At the r2SCAN level, P on Si's site with added H near the interface of SiO2 on Si0.75Ge0.25(001) strained to Si (d_int = 3.5 Å (in Si₀.₇₅Ge₀.₂₅, from interface #1)) (remark: one site in one model; the passivant doesn't stay bonded at the defect; this method missed its lab check) shows a Si-H bond length (charge state 0) of 1.556 Å, a harmonic Si-H stretch wavenumber (charge state 0) of 1730 cm-1, an anharmonic Si-H stretch wavenumber (charge state 0) of 1632 cm-1, a harmonic Si-D stretch wavenumber (charge state 0) of 1245 cm-1 and an anharmonic Si-D stretch wavenumber (charge state 0) of 1193 cm-1.